Simulation summary

With r2SCAN with HSE06 band edges, we obtain for Ni3Sn4/AlN(0001) (remark: this method failed its lab check) an electron barrier of 2.49 eV and a hole barrier of 3.11 eV.
With r2SCAN with HSE06 band edges, we obtain for NbSn2 on 4H-SiC(0001) (remark: this method failed its lab check) an electron barrier of 0.63 eV and a hole barrier of 2.50 eV.
With HSE06 hybrid DFT, we obtain for O impurity on the N site at the interface between TiN(111) and GaN(10-10) (3.03×10¹⁴ per cm²) (remark: a lone dopant may differ; an idealized interface; the same calculation in r2SCAN failed its lab check on Si and Ge) an electron barrier of 0.85 eV and a hole barrier of 2.35 eV.
Calculations on Re2P on GaN(0001) with r2SCAN with HSE06 band edges (remark: this method failed its lab check) yield an electron barrier of 0.78 eV and a hole barrier of 2.37 eV.
With r2SCAN with HSE06 band edges, we obtain for LaSi/ZnO(0001) (remark: this method failed its lab check) an electron barrier of -1.16 eV and a hole barrier of 3.65 eV.
Calculations on Os(0001) on GaPO4(01−12) (berlinite structure) with r2SCAN+rVV10 with HSE06 band edges yield an electron barrier of 2.95 eV.
Calculations on the B2 TiTc(100)/defect chalcopyrite ZnIn2Te4(100) interface with r2SCAN+rVV10 with HSE06 band edges (remark: this method failed a lab check: a barrier's change between two metals on one substrate) yield an electron barrier of 1.33 eV and a hole barrier of 0.12 eV.
Calculations on Hf3Rh5/N-terminated diamond(110) with r2SCAN with HSE06 band edges (remark: this method failed its lab check) yield an electron barrier of 2.23 eV and a hole barrier of 3.07 eV.
Calculations on Pd(111) on Sr-ended SrHfO3(010) (orthorhombic perovskite structure) with r2SCAN+rVV10 with HSE06 band edges yield an electron barrier of 3.14 eV.
Calculations on WB2/ZnO(000-1) with r2SCAN with HSE06 band edges (remark: this method failed its lab check) yield an electron barrier of -0.15 eV and a hole barrier of 2.65 eV.
Calculations on Cu2As/4H-SiC(000-1) with r2SCAN with HSE06 band edges (remark: this method failed its lab check) yield an electron barrier of 1.44 eV and a hole barrier of 1.70 eV.
With r2SCAN with HSE06 band edges, we obtain for C49-TiSi2 on Si(001), with segregated Se (remark: this method failed its lab check) an electron barrier of 0.59 eV and a hole barrier of 0.53 eV.
Calculations on Pt(111) on TeO2(100) (paratellurite structure) with r2SCAN+rVV10 with HSE06 band edges yield an electron barrier of 2.44 eV.
With r2SCAN with HSE06 band edges, we obtain for HfRh/AlGaN2(10-10) (remark: this method failed its lab check) an electron barrier of 1.51 eV and a hole barrier of 2.67 eV.
With r2SCAN with hybrid band edges, we obtain for amorphous ZrO2 on InAs (remark: a learned potential made the glass; this method failed its lab check) an electron barrier of 2.858 eV and a hole barrier of 2.354 eV.
Calculations on the CrB-type NiB(010)/orthorhombic As2O5(100) interface with r2SCAN+rVV10 with HSE06 band edges (remark: this method failed a lab check: a barrier's change between two metals on one substrate) yield an electron barrier of 0.41 eV and a hole barrier of 3.38 eV.
Calculations on the CrB-type NiB(010)/tetragonal AgGaS2(101) interface with r2SCAN+rVV10 with HSE06 band edges (remark: this method failed a lab check: a barrier's change between two metals on one substrate) yield an electron barrier of 1.34 eV and a hole barrier of 0.93 eV.
Calculations on MoIr/GaSb(110) with r2SCAN with HSE06 band edges (remark: this method failed its lab check) yield an electron barrier of 0.25 eV and a hole barrier of 0.29 eV.
Calculations on TiN(001) on In2O3(01−12) (corundum structure) with r2SCAN+rVV10 with HSE06 band edges yield an electron barrier of -0.78 eV.
With HSE06 hybrid DFT, we obtain for Co_Ni at the B-type NiSi2(111)/Si(111) interface (1.95×10¹⁴ per cm²) (remark: an idealized interface; the same calculation in r2SCAN failed its lab check) an electron barrier of 1.03 eV and a hole barrier of 0.12 eV.
Calculations on Sb in place of Si at the interface of TiSi(010) on Si(110) (1.59×10¹⁴ per cm²) with HSE06 hybrid DFT (remark: an idealized interface; the same calculation in r2SCAN failed its lab check) yield an electron barrier of 0.41 eV and a hole barrier of 0.74 eV.
With r2SCAN meta-GGA, we obtain for In-doped NiSi(010)/Si(001) interface (In on Si site) (1.69×10¹⁴ per cm²) (remark: an idealized interface; this method failed its lab check) an electron barrier of 0.57 eV and a hole barrier of 0.21 eV.
With r2SCAN+rVV10 with HSE06 band edges, we obtain for the tetragonal YSi2(001)/PbFCl-type LaSF(001) interface (remark: this method failed a lab check: a barrier's change between two metals on one substrate) an electron barrier of 0.00 eV and a hole barrier of 2.35 eV.
With r2SCAN+rVV10 with HSE06 band edges, we obtain for the hexagonal LaGa2(10-12)/orthorhombic RuAs2(101) interface (remark: this method failed a lab check: a barrier's change between two metals on one substrate) an electron barrier of 0.24 eV and a hole barrier of 0.75 eV.
Calculations on TiIr/GaAs(100) with r2SCAN with HSE06 band edges (remark: this method failed its lab check) yield an electron barrier of 0.50 eV and a hole barrier of 0.72 eV.
Calculations on a film of amorphous Si0.6Al0.4O1.8 on Si with r2SCAN with hybrid band edges (remark: a learned potential made the glass; this method failed its lab check) yield an electron barrier of 2.548 eV and a hole barrier of 5.043 eV.
With r2SCAN+rVV10 with HSE06 band edges, we obtain for Pd(111) on CaO(001) (rock salt structure) an electron barrier of 3.16 eV.
Calculations on the hexagonal Be(0001)/tetragonal BaAu2O4(110) interface with r2SCAN+rVV10 with HSE06 band edges (remark: this method failed a lab check: a barrier's change between two metals on one substrate) yield an electron barrier of 1.42 eV and a hole barrier of 1.59 eV.
Calculations on the α-Pt2Si(100)/monoclinic BiScO3(010) interface with r2SCAN+rVV10 with HSE06 band edges (remark: this method failed a lab check: a barrier's change between two metals on one substrate) yield an electron barrier of 1.16 eV and a hole barrier of 2.42 eV.
Calculations on the monoclinic CoGe(100)/monoclinic BaBiO3(111) interface with r2SCAN+rVV10 with HSE06 band edges (remark: this method failed a lab check: a barrier's change between two metals on one substrate) yield an electron barrier of -0.07 eV and a hole barrier of 0.66 eV.
Calculations on the 1L MoS2/Au(111) interface with r2SCAN+rVV10 with HSE06 band edges (remark: this method failed a lab check: a barrier's change between two contacts, against spectra) yield an electron barrier of 0.565 eV and a hole barrier of 1.513 eV.
With r2SCAN+rVV10 with HSE06 band edges, we obtain for the hexagonal Co(0001)/rhombohedral CdCl2(0001) interface (remark: this method failed a lab check: a barrier's change between two metals on one substrate) an electron barrier of 0.24 eV and a hole barrier of 4.62 eV.